Simulation summary

[RS-DDH] MgLa2ZrO6 (space group P21/c), hafnium substitutional on zirconium, 1 out of 4: computed largest energy gap near the Fermi level = 6.548 eV, computed HOMO-LUMO gap = 6.548 eV
[MVS] calcium orthostannate (Ca2SnO4) (space group Pbam): computed largest energy gap near the Fermi level = 3.866 eV, computed HOMO-LUMO gap = 3.866 eV; vs experiment: band gap 5.05 eV
[PBE0-1/3] Li2MgCl4 (space group Cmmm): computed largest energy gap near the Fermi level = 8.790 eV, computed HOMO-LUMO gap = 8.790 eV
[LDA] CrAlSe3 (space group Cmc21), neutral interstitial chromium, supercell of 30 atoms: computed largest energy gap near the Fermi level = 0.271 eV, computed HOMO-LUMO gap = 0.000 eV